Calculated properties

Formula	Space group	Theory	ΔEf [eV per atom]
Ag2 In2 S1 Se3	C2, monoclinic	r²SCAN	-0.5
Rh2 Sn2 Ti1	P3̄m1, trigonal	r²SCAN	-0.6
Mo3 Na1 S3	P6₃/m, hexagonal	r²SCAN	-0.9
Ca1 La3 Te4	Cmmm, orthorhombic	r2SCAN+rVV10	-1.8
P2 Te3	R3̄m, rhombohedral	HSE06+D3	0.2
Hf3 N1 Zn1	Cmcm, orthorhombic	r2SCAN+rVV10	-1.0
Y2Ag3Cd3	R3m	r2SCAN+rVV10	-0.3
N1 Zn1 Zr3	Cmcm, orthorhombic	DFT-LDA	-1.1
Hg11Cd12CoO24	C2/m	r²SCAN	-0.9
laffittite (AgHgAsS₃)	-	HSE	-0.2
Sc2SnC	P63/mmc	r²SCAN	-0.8
Cr1 P1 Se4	C2/m, monoclinic	r2SCAN+rVV10	-0.4